First-principles data

| compound | system | method | remark | ΔE of reaction with adsorbates at infinite separation [eV] |
|---|---|---|---|---|
| reaction step from N(CH3)2* and N2H4* to HN(CH3)2* and NH2NH* on the Mo(111) facet | - | rev-vdW-DF2 | not checked against measurements | -0.54 |
| the reaction Si(CH3)(N(C(CH3)(NCH(CH3)2))(CH(CH3)2))* → iPr-amd* + SiCH3* on Co(0001) | iPr-amd: N,N'-diisopropylacetamidinate | r2SCAN+rVV10//rev-vdW-DF2 | not checked against measurements | -0.21 |